| crystal | space group | system | theory | remark | result | experiment |
|---|---|---|---|---|---|---|
| MoSeS | P-3m1 | - | HSE | - | calculated minimum direct energy gap 1.99 eV | - |
| AgHgI2 | P-1, no. 2 | (001) surface | r2SCAN+rVV10 | - | surface energy per unit area 0.23 J m⁻² | - |
| MgAuTe2 | P-3m1, no. 164 | (10-10) surface | r2SCAN+rVV10 | perhaps lowered by a distortion | surface energy per unit area 0.30 J m⁻² | - |
| CeSiO | Cmcm | (130) surface | r²SCAN | on (130), N next to Ce, H to Ce and Si | kinetic barrier to dissociative adsorption of NH3 gas with the r2SCAN meta-GGA 0.00 eV; r2SCAN activation energy for dissociation of adsorbed NH3 0.87 eV; transition-state energy E_TS for dissociative adsorption of NH3 (r²SCAN) 0 eV; r2SCAN energy of NH3 fragments coadsorbed on neighboring sites -0.85 eV | - |
| KBaBi2Nb3O12 | Cm, no. 8 | - | r²SCAN | - | total magnetic moment per atom 0.00 μB per atom | - |
| Co3Ni2BeGe3 | P6_3/mcm, no. 193 | (10-10) surface | PET-MAD, on structures that it relaxed and DFT didn't | on (10−10), next to Co | E_a(H2(g) dissociative adsorption, MLIP//MLIP) 0.20 eV | - |
| L10 NiPt | P4/mmm, no. 123 | (101) surface | r²SCAN | - | work function φ 4.99 eV | - |
| La2NiGeO6 | R-3 | - | r2SCAN+U | - | calculated electronic band gap 3.60 eV | - |
| Zn2Ti3O8 | R-3m, no. 166 | - | HSE | - | calculated minimum direct energy gap 4.02 eV; theoretical density 4.76 g cm⁻³; decomposition energy ΔE_d (compound minus competing phases) 68 meV atom⁻¹ | ZnTi1.5O4 (alloy, spinel, Fd-3m): density 4.52 g/cm³ (X-ray density) |
| NdCuGe | I4_1md, no. 109 | - | r²SCAN | - | bulk modulus K 91 GPa | - |
| Mg2Pt3Bi | P4/nmm, no. 129 | (001) surface | r²SCAN | - | r2SCAN E_ads(H2S, molecular) -0.11 eV | - |
| yttrium oxytelluride | Amm2, no. 38 | - | r²SCAN | - | ΔE_f -3.23 eV/atom | - |
| Nb11MnSi24 | C222, no. 21 | - | GGA-PBEsol | - | ΔE_f -0.62 eV/atom | - |
| Hf3Ge | I-4 | - | GGA-PBEsol | - | bulk modulus K 128 GPa | - |
| Ba5Sb2O2 | P4/mmm, no. 123 | neutral Ba vacancy | r2SCAN+rVV10 | - | total magnetic moment difference (cell with one vacancy minus perfect cell) 0.00 μB | - |
| wurtzite beryllium telluride | - | - | r2SCAN+rVV10 | - | ΔE_f -0.45 eV/atom | - |
| RbAgZrS3 | Cmcm, no. 63 | - | r²SCAN | - | elastic shear modulus 24 GPa; Young modulus 60 GPa | - |
| Ti5B2O3 | Cmmm | - | r²SCAN | - | atomic volume 10.0 Å³ per atom | - |
| ordered W0.5Mo0.5O3 | P2_1/c, no. 14 | - | r²SCAN | - | atomic volume 13.3 Å³ per atom | - |
| CsRu2Au2Ga4 | I4/mmm, no. 139 | - | r2SCAN+rVV10 | - | calculated electronic band gap 0.00 eV | - |
| Ra5Sb4Te3 | P-3m1, no. 164 | - | r2SCAN+rVV10 | - | total magnetic moment per atom 0.00 μB per atom | - |
| SrV6O15 | P1, no. 1 | - | r2SCAN+U | - | elastic shear modulus 47 GPa; Young modulus 121 GPa | - |
| NiAs-type MgSe | P63/mmc | - | r²SCAN | - | ΔE_f -1.45 eV/atom | MgSe (phase not stated): formation enthalpy -272.9 kJ/mol |
| Cs19InAs4S16F8 | Amm2, no. 38 | - | r²SCAN | - | atomic volume 35.5 Å³ per atom | - |
| TiTc2Si | Fm-3m, no. 225 | - | r²SCAN | - | total magnetic moment per atom 0.00 μB per atom | - |
| MoCrAl3Si | Pc, no. 7 | - | GGA-PBEsol | - | theoretical density 5.11 g cm⁻³; Fermi-level density of states 0.59 per eV per atom | - |
| Ti6Rh4Au3 | I4/mmm, no. 139 | - | r²SCAN | - | atomic volume 15.7 Å³ per atom | - |
| tribarium silicate | I4/mcm, no. 140 | (112) surface | r²SCAN | - | ionization potential (IP) 2.49 eV | - |
| Nb5Ge2P | I4/mcm, no. 140 | - | r²SCAN | - | theoretical density 8.22 g cm⁻³; decomposition energy ΔE_d (compound minus competing phases) 62 meV atom⁻¹; energy of cohesion 6.05 eV/atom; Fermi-level density of states 0.54 per eV per atom | - |
| Cu6CdAl8ThO24 | Pm-3 | - | r²SCAN | - | theoretical density 6.04 g cm⁻³; decomposition energy ΔE_d (compound minus competing phases) 23 meV atom⁻¹; energy of cohesion 5.44 eV/atom | - |
| FeSn2(CN)6 | P-3 | - | HSE | - | calculated electronic band gap 4.75 eV | - |
| YHf2Zr10C8O8 | R-3m, no. 166 | - | r²SCAN | - | elastic shear modulus 97 GPa; Young modulus 236 GPa | - |